Relaxed structures from a DFT study of Cl on Te's site at the Zn core of the 30° Shockley partial in ZnTe (F-43m)

They can include metastable forms and reference structures, such as a clean host or a free molecule. Learned potentials proposed many of the starting structures, and made any amorphous part.

The defect in the dipole's cell (ClTe287Zn288, charge -1), relaxed in r2SCAN:
576
Lattice="23.1802 -21.2111 1.0321 21.8721 21.2111 -1.1864 0 0 17.2967" pbc="T T T"
Te 11.876 10.116 -0.568
Zn 14.383 10.992 -0.453
Zn 29.389 11.076 -0.524
Te 29.39 13.699 -0.488
Te 16.931 6.585 -0.392
Te 24.458 6.616 -0.354
Zn 19.427 7.469 -0.354
Zn 26.937 7.518 -0.41
Te 19.413 10.124 -0.381
Te 26.91 10.156 -0.43
Zn 21.91 11.015 -0.376
Te 14.413 13.661 -0.44
Zn 16.924 14.534 -0.365
Zn 24.421 14.566 -0.381
Zn 24.532 3.971 -0.271
Te 21.922 13.665 -0.35
Te 24.46 17.21 -0.307
Zn 19.497 18.092 -0.261
Zn 22.229 0.436 -0.086
Zn 14.736 0.345 -0.004
Zn 19.898 -3.096 0.101
Zn 27.422 -3.101 0.138
Te 17.424 -3.983 0.167
Te 32.594 -3.894 0.269
Te 15.005 -7.515 0.356
Zn 32.569 -6.576 0.366
Zn 12.473 -3.077 0.354
Zn 10.015 -6.625 0.593
Te 10.001 -4.021 0.644
Te 40.163 -4.017 0.747
Zn 35.123 -3.001 0.684
Zn 5.09 -3.086 0.814
Te 42.82 -0.456 0.902
Te 5.179 -0.438 0.932
Te 35.192 -0.332 1.038
Zn 2.734 0.461 1.032
Zn 40.363 0.453 0.993
Te 40.464 3.104 1.15
Zn 5.514 3.978 1.278
Te 35.662 6.769 1.436
Zn 8.107 7.473 1.481
Te 10.688 2.976 1.564
Te 33.062 3.223 1.598
Zn 30.647 7.597 1.631
Te 30.646 10.216 1.625
Zn 13.172 3.901 1.717
Te 13.152 6.575 1.67
Te 28.196 6.634 1.744
Te 15.65 10.119 1.719
Zn 25.659 11.039 1.741
Zn 28.154 14.587 1.691
Zn 28.265 3.99 1.842
Te 20.704 6.605 1.817
Zn 15.654 7.455 1.755
Zn 23.194 7.493 1.808
Te 23.168 10.14 1.783
Zn 18.152 11.001 1.776
Te 18.173 13.658 1.798
Te 25.661 13.679 1.769
Zn 20.677 14.548 1.816
Te 18.289 3.071 1.874
Te 25.796 3.085 1.897
Zn 20.773 3.955 1.898
Zn 35.353 4.276 1.881
Te 20.727 17.2 1.891
Zn 23.234 18.107 1.868
Te 30.81 -0.467 1.959
Zn 11.17 0.303 1.981
Te 23.491 -0.454 2.091
Zn 18.5 0.429 2.091
Zn 25.96 0.441 2.066
Te 16.051 -0.47 2.164
Te 26.148 -18.101 2.284
Zn 21.126 -17.214 2.295
Te 21.168 -3.979 2.271
Te 28.708 -3.987 2.323
Zn 16.167 -3.104 2.335
Zn 23.653 -3.098 2.256
Zn 31.201 -3.066 2.349
Te 21.237 -14.57 2.391
Te 28.753 -14.572 2.403
Zn 23.75 -13.684 2.372
Te 23.768 -11.035 2.395
Zn 26.276 -10.16 2.413
Zn 18.781 -10.138 2.435
Te 18.748 -7.503 2.41
Te 26.26 -7.508 2.374
Zn 21.238 -6.621 2.36
Zn 28.764 -6.637 2.426
Zn 16.319 -13.645 2.504
Te 31.302 -11.062 2.501
Te 16.285 -11.019 2.519
Zn 13.754 -6.642 2.534
Te 13.716 -4.027 2.484
Zn 33.808 -10.177 2.606
Te 33.822 -7.496 2.551
Zn 33.067 0.726 2.594
Zn 11.274 -10.141 2.689
Te 11.266 -7.523 2.727
Zn 36.337 -6.645 2.741
Te 36.396 -3.979 2.813
Zn 8.807 -3.097 2.85
Zn 38.928 -3.127 2.92
Te 6.304 -3.995 2.95
Te 8.859 -0.472 3.084
Te 39.125 -0.471 3.116
Zn 6.439 0.483 3.087
Zn 44.07 0.454 3.082
Te 1.476 -0.447 3.178
Zn 36.636 0.363 3.191
Te 6.774 3.112 3.443
Zn 39.313 4.02 3.367
Te 36.85 3.05 3.539
Zn 9.366 3.924 3.637
Zn 34.395 7.617 3.646
Te 9.352 6.594 3.667
Zn 31.926 4.14 3.829
Te 31.908 6.756 3.774
Zn 11.873 7.445 3.812
Te 11.88 10.127 3.757
Zn 29.391 11.078 3.807
Te 29.39 13.701 3.84
Te 14.509 3.052 3.935
Te 16.935 6.594 3.935
Zn 26.941 7.518 3.911
Te 19.414 10.128 3.941
Te 26.912 10.157 3.894
Zn 14.386 10.999 3.87
Zn 21.911 11.018 3.948
Te 14.412 13.665 3.877
Zn 24.421 14.567 3.942
Te 29.52 3.078 3.984
Zn 16.999 3.939 4.019
Te 24.46 6.616 3.971
Zn 19.432 7.475 3.972
Te 21.922 13.667 3.972
Zn 16.923 14.534 3.963
Te 24.459 17.211 4.012
Te 22.056 3.08 4.074
Zn 24.533 3.97 4.051
Zn 19.499 18.089 4.067
Zn 22.237 0.438 4.241
Zn 29.687 0.398 4.189
Te 12.354 -0.495 4.31
Te 19.774 -0.454 4.265
Te 27.204 -0.453 4.251
Zn 14.789 0.425 4.315
Te 22.371 -18.105 4.445
Zn 24.901 -17.213 4.445
Te 24.927 -3.98 4.433
Zn 19.906 -3.095 4.427
Te 24.993 -14.561 4.529
Te 22.497 -7.503 4.527
Zn 24.995 -6.626 4.526
Te 17.436 -3.987 4.497
Zn 27.42 -3.092 4.455
Te 17.517 -14.56 4.645
Zn 20.018 -13.672 4.567
Zn 27.516 -13.689 4.566
Te 20.022 -11.03 4.591
Te 27.54 -11.028 4.58
Zn 22.522 -10.148 4.557
Te 30.066 -7.489 4.601
Zn 17.494 -6.62 4.578
Te 32.598 -3.872 4.562
Zn 12.455 -3.103 4.636
Zn 30.06 -10.163 4.657
Zn 15.037 -10.139 4.699
Te 15.014 -7.517 4.685
Zn 32.567 -6.551 4.679
Te 12.534 -10.983 4.845
Zn 10.02 -6.641 4.915
Zn 33.233 0.713 4.942
Te 10.002 -4.029 4.983
Zn 35.16 -3.099 4.996
Te 40.166 -4.021 5.078
Zn 5.09 -3.088 5.131
Te 42.833 -0.463 5.237
Te 5.185 -0.44 5.239
Zn 40.37 0.441 5.299
Zn 2.74 0.463 5.346
Te 35.528 -0.497 5.425
Zn 10.044 0.304 5.407
Te 40.542 3.094 5.499
Zn 5.524 3.973 5.613
Zn 35.637 4.069 5.717
Te 35.677 6.696 5.749
Te 10.584 2.968 5.806
Zn 8.115 7.454 5.838
Te 33.19 3.212 5.929
Zn 13.134 3.819 6.049
Te 13.126 6.522 5.994
Zn 30.655 7.595 5.951
Te 15.64 10.101 6.041
Te 30.647 10.216 5.958
Zn 28.145 14.58 6.02
Zn 28.262 3.991 6.115
Te 20.707 6.606 6.142
Te 28.2 6.637 6.066
Zn 15.627 7.43 6.079
Zn 23.197 7.493 6.131
Te 23.166 10.139 6.107
Zn 18.143 10.988 6.1
Zn 25.658 11.034 6.065
Te 18.172 13.647 6.122
Te 25.655 13.673 6.094
Zn 20.676 14.543 6.141
Te 18.298 3.074 6.204
Te 25.795 3.087 6.223
Zn 20.782 3.957 6.224
Te 20.733 17.195 6.217
Zn 23.241 18.105 6.192
Te 31.11 -0.366 6.332
Te 23.494 -0.451 6.423
Zn 18.505 0.43 6.408
Zn 25.959 0.444 6.39
Te 16.056 -0.462 6.481
Te 26.151 -18.099 6.598
Zn 21.172 -17.211 6.633
Te 21.173 -3.976 6.601
Te 28.747 -3.949 6.633
Zn 16.156 -3.101 6.646
Zn 23.658 -3.095 6.58
Zn 31.235 -2.993 6.636
Te 21.251 -14.565 6.716
Te 28.757 -14.577 6.733
Zn 23.758 -13.675 6.696
Te 23.778 -11.024 6.718
Zn 26.285 -10.144 6.734
Te 18.752 -7.5 6.739
Te 26.277 -7.489 6.695
Zn 21.24 -6.618 6.686
Zn 28.783 -6.607 6.738
Zn 16.292 -13.644 6.822
Te 31.303 -11.074 6.836
Te 16.29 -11.018 6.846
Zn 18.783 -10.136 6.762
Zn 13.752 -6.623 6.849
Te 13.701 -4.008 6.8
Zn 33.804 -10.176 6.929
Te 33.819 -7.498 6.867
Zn 11.272 -10.126 7.029
Te 11.265 -7.51 7.062
Zn 36.345 -6.683 7.078
Te 36.409 -4.026 7.16
Zn 8.766 -3.061 7.155
Te 6.285 -4.007 7.275
Zn 38.931 -3.137 7.252
Zn 6.476 0.395 7.407
Zn 44.089 0.451 7.408
Te 8.869 -0.507 7.543
Te 39.172 -0.48 7.475
Te 1.496 -0.45 7.502
Zn 36.741 0.48 7.541
Zn 39.348 4.011 7.685
Te 6.755 3.06 7.777
Te 36.864 3.116 7.835
Zn 34.422 7.571 7.927
Zn 9.349 3.791 7.981
Te 9.359 6.512 8.008
Zn 31.932 4.104 8.059
Te 31.927 6.723 8.088
Zn 11.859 7.429 8.129
Te 11.874 10.113 8.075
Zn 29.392 11.073 8.136
Zn 26.943 7.515 8.23
Te 26.912 10.155 8.22
Zn 14.385 10.976 8.197
Te 14.419 13.64 8.211
Te 29.39 13.697 8.166
Te 14.491 3.013 8.261
Te 29.516 3.118 8.296
Zn 16.968 3.927 8.332
Te 16.928 6.587 8.255
Te 24.461 6.619 8.297
Zn 19.424 7.471 8.292
Te 19.41 10.125 8.266
Zn 21.908 11.016 8.27
Te 21.921 13.665 8.298
Zn 16.928 14.52 8.288
Zn 24.42 14.566 8.266
Te 24.46 17.21 8.341
Zn 29.729 0.478 8.41
Te 22.062 3.083 8.402
Zn 24.54 3.975 8.375
Zn 19.509 18.083 8.393
Te 12.335 -0.549 8.504
Te 19.767 -0.45 8.592
Te 27.265 -0.442 8.553
Zn 14.731 0.346 8.643
Zn 22.232 0.44 8.566
Te 22.405 -18.108 8.782
Zn 24.923 -17.212 8.77
Te 22.508 -7.496 8.85
Zn 25.006 -6.618 8.847
Te 17.427 -3.98 8.817
Te 24.947 -3.968 8.756
Zn 19.901 -3.092 8.751
Zn 27.445 -3.089 8.764
Te 24.997 -14.559 8.853
Zn 20.023 -13.669 8.888
Zn 27.514 -13.683 8.887
Te 20.031 -11.027 8.915
Te 27.54 -11.022 8.903
Zn 22.529 -10.142 8.881
Te 30.061 -7.482 8.921
Zn 17.488 -6.615 8.901
Te 32.579 -3.894 8.878
Te 17.527 -14.561 8.957
Zn 30.055 -10.153 8.974
Zn 15.032 -10.137 9.017
Te 15.007 -7.512 9.005
Zn 32.568 -6.579 9.001
Zn 12.472 -3.077 9.003
Te 12.54 -11.016 9.16
Zn 10.015 -6.625 9.25
Te 9.999 -4.02 9.296
Zn 35.115 -3.152 9.301
Te 40.175 -4.034 9.404
Zn 5.09 -3.085 9.462
Te 35.385 -0.467 9.644
Te 42.861 -0.47 9.572
Te 5.181 -0.438 9.581
Zn 40.411 0.445 9.632
Zn 2.737 0.461 9.682
Te 40.571 3.094 9.824
Zn 5.515 3.977 9.925
Zn 35.693 4.084 10.01
Zn 33.176 0.724 10.149
Te 35.681 6.699 10.073
Zn 8.107 7.471 10.128
Te 10.685 2.975 10.211
Te 33.192 3.281 10.254
Te 13.15 6.574 10.318
Zn 30.672 7.57 10.265
Te 30.655 10.195 10.279
Zn 28.152 14.59 10.339
Zn 13.169 3.9 10.364
Te 28.206 6.642 10.393
Zn 15.653 7.451 10.406
Te 15.649 10.115 10.374
Te 23.165 10.142 10.431
Zn 18.152 10.995 10.427
Zn 25.655 11.04 10.385
Te 25.659 13.68 10.417
Te 18.285 3.073 10.521
Te 25.813 3.091 10.547
Zn 20.768 3.958 10.541
Zn 28.276 4.004 10.456
Te 20.7 6.607 10.464
Zn 23.189 7.497 10.451
Te 18.176 13.651 10.453
Zn 20.68 14.542 10.468
Te 20.734 17.193 10.547
Zn 23.24 18.104 10.52
Zn 11.168 0.303 10.629
Te 23.516 -0.446 10.735
Te 30.963 -0.442 10.683
Zn 18.492 0.431 10.736
Zn 25.988 0.449 10.69
Te 16.045 -0.47 10.811
Te 26.151 -18.1 10.931
Te 21.179 -3.973 10.919
Zn 23.665 -3.091 10.9
Zn 21.197 -17.207 10.96
Te 21.257 -14.562 11.039
Zn 23.764 -13.674 11.021
Te 23.78 -11.024 11.043
Te 26.274 -7.492 11.022
Zn 21.244 -6.615 11.007
Te 28.739 -3.961 10.964
Zn 16.165 -3.105 10.982
Zn 31.253 -3.105 10.996
Te 28.753 -14.573 11.051
Zn 16.304 -13.646 11.128
Te 31.3 -11.065 11.148
Zn 18.783 -10.135 11.08
Zn 26.286 -10.147 11.06
Te 18.754 -7.499 11.058
Zn 28.782 -6.625 11.069
Te 13.713 -4.029 11.132
Te 16.291 -11.019 11.164
Te 33.82 -7.506 11.192
Zn 13.752 -6.644 11.181
Zn 11.283 -10.155 11.344
Zn 33.808 -10.187 11.251
Te 11.268 -7.535 11.381
Zn 36.343 -6.684 11.394
Te 36.398 -4.016 11.467
Zn 8.806 -3.096 11.5
Te 6.303 -3.993 11.599
Zn 38.932 -3.151 11.565
Te 8.859 -0.472 11.735
Zn 6.439 0.485 11.736
Zn 44.091 0.452 11.745
Te 1.492 -0.451 11.836
Te 39.109 -0.484 11.759
Zn 36.679 0.479 11.8
Zn 39.368 4.017 11.986
Te 6.774 3.113 12.092
Te 36.878 3.102 12.142
Zn 9.366 3.923 12.286
Te 9.352 6.594 12.316
Zn 34.439 7.549 12.267
Te 31.938 6.712 12.423
Te 11.88 10.126 12.406
Zn 29.39 11.077 12.444
Zn 31.963 4.098 12.477
Zn 11.873 7.443 12.461
Zn 26.932 7.525 12.549
Te 26.909 10.162 12.539
Zn 14.386 10.995 12.526
Te 14.412 13.664 12.54
Te 29.389 13.7 12.485
Te 14.507 3.051 12.583
Te 29.538 3.125 12.641
Te 16.934 6.593 12.585
Te 24.455 6.62 12.614
Zn 19.43 7.474 12.622
Te 19.414 10.126 12.593
Zn 21.911 11.016 12.597
Te 21.924 13.665 12.624
Zn 16.925 14.528 12.614
Zn 24.422 14.566 12.591
Te 22.051 3.082 12.716
Zn 16.996 3.938 12.667
Zn 24.524 3.977 12.687
Te 24.462 17.209 12.664
Zn 19.504 18.086 12.716
Zn 29.683 0.497 12.823
Te 19.769 -0.455 12.905
Te 27.24 -0.446 12.882
Zn 22.23 0.439 12.871
Te 12.353 -0.496 12.958
Zn 14.787 0.425 12.964
Te 22.408 -18.108 13.118
Zn 24.928 -17.211 13.105
Te 17.435 -3.99 13.143
Te 24.944 -3.969 13.081
Zn 19.905 -3.096 13.072
Zn 27.442 -3.096 13.102
Te 24.998 -14.559 13.181
Zn 20.023 -13.668 13.207
Zn 27.52 -13.69 13.216
Te 20.028 -11.026 13.237
Te 27.539 -11.03 13.23
Zn 22.527 -10.142 13.203
Te 22.505 -7.496 13.174
Zn 17.491 -6.624 13.223
Zn 25.003 -6.62 13.173
Te 32.57 -3.924 13.23
Te 17.523 -14.558 13.277
Zn 30.057 -10.174 13.305
Zn 15.033 -10.146 13.336
Te 15.011 -7.523 13.332
Te 30.055 -7.5 13.252
Zn 32.564 -6.611 13.333
Zn 12.454 -3.104 13.284
Te 12.545 -11.035 13.49
Zn 10.02 -6.644 13.561
Te 10.002 -4.031 13.632
Zn 35.109 -3.186 13.623
Te 40.166 -4.021 13.729
Zn 5.093 -3.087 13.781
Te 35.321 -0.487 13.912
Te 42.818 -0.463 13.888
Te 5.192 -0.439 13.891
Zn 40.357 0.449 13.917
Zn 2.749 0.463 14.002
Zn 10.045 0.305 14.057
Te 40.548 3.092 14.14
Zn 5.532 3.973 14.268
Zn 35.783 4.057 14.348
Te 35.699 6.67 14.422
Te 10.584 2.969 14.455
Zn 8.117 7.454 14.488
Zn 33.151 0.723 14.595
Te 13.126 6.523 14.644
Zn 30.647 7.596 14.575
Te 30.648 10.214 14.592
Te 33.274 3.277 14.653
Zn 13.135 3.819 14.699
Te 28.19 6.651 14.708
Zn 15.628 7.43 14.731
Te 15.641 10.101 14.695
Zn 25.656 11.034 14.713
Te 25.655 13.673 14.743
Zn 28.145 14.582 14.664
Zn 28.233 4.015 14.781
Te 20.706 6.604 14.79
Zn 23.194 7.492 14.779
Te 23.166 10.138 14.756
Zn 18.145 10.988 14.751
Te 18.174 13.648 14.774
Zn 20.678 14.544 14.791
Zn 23.242 18.105 14.842
Te 18.296 3.071 14.851
Te 25.781 3.089 14.857
Zn 20.779 3.955 14.87
Te 20.733 17.197 14.867
Te 30.935 -0.452 15.021
Zn 25.934 0.447 15.011
Te 16.055 -0.464 15.127
Te 23.476 -0.455 15.051
Zn 18.505 0.427 15.053
Te 21.171 -3.979 15.245
Zn 23.655 -3.098 15.226
Te 26.161 -18.1 15.261
Zn 21.187 -17.206 15.287
Zn 23.757 -13.676 15.345
Te 26.27 -7.495 15.346
Zn 21.239 -6.62 15.332
Te 28.732 -3.963 15.297
Zn 16.155 -3.103 15.292
Te 21.247 -14.563 15.363
Te 28.759 -14.577 15.383
Zn 16.307 -13.633 15.447
Te 23.774 -11.026 15.367
Zn 18.785 -10.137 15.405
Zn 26.282 -10.15 15.384
Te 18.75 -7.502 15.385
Zn 28.777 -6.627 15.398
Te 13.7 -4.012 15.448
Zn 31.25 -3.12 15.359
Te 31.304 -11.075 15.486
Te 16.289 -11.014 15.489
Te 33.82 -7.501 15.527
Zn 13.752 -6.627 15.495
Zn 33.807 -10.182 15.582
Zn 11.278 -10.139 15.658
Te 11.267 -7.522 15.704
Zn 36.337 -6.657 15.729
Te 36.378 -3.977 15.817
Zn 8.767 -3.06 15.803
Te 6.287 -4.006 15.924
Zn 38.92 -3.132 15.89
Te 1.488 -0.448 16.149
Te 39.105 -0.443 16.091
Zn 6.481 0.396 16.06
Zn 44.082 0.454 16.054
Te 8.873 -0.506 16.194
Zn 36.577 0.048 16.182
Cl 37.022 3.187 16.203
Zn 39.318 4.025 16.274
Te 6.76 3.06 16.43
Zn 9.353 3.793 16.632
Zn 34.392 7.575 16.566
Te 9.361 6.514 16.659
Te 31.899 6.755 16.73
Zn 31.88 4.155 16.779
Zn 11.862 7.432 16.78
Te 14.493 3.012 16.91
Te 29.481 3.124 16.934
Te 22.057 3.079 17.047
Zn 16.971 3.925 16.982
Zn 29.603 0.49 17.131
Te 12.339 -0.549 17.153
Te 19.764 -0.454 17.237
Te 27.169 -0.458 17.185
Te 22.393 -18.107 17.441
Zn 24.918 -17.212 17.425
Te 24.927 -3.982 17.404
Te 24.993 -14.56 17.503
Zn 20.011 -13.682 17.535
Zn 27.513 -13.685 17.537
Zn 22.519 -10.153 17.53
Te 22.496 -7.507 17.498
Zn 17.487 -6.617 17.549
Zn 24.994 -6.63 17.499
Te 17.495 -14.563 17.602
Te 20.018 -11.039 17.563
Te 27.538 -11.026 17.552
Zn 30.055 -10.154 17.624
Te 30.06 -7.485 17.576
Zn 15.033 -10.139 17.663
Te 12.537 -11.015 17.802
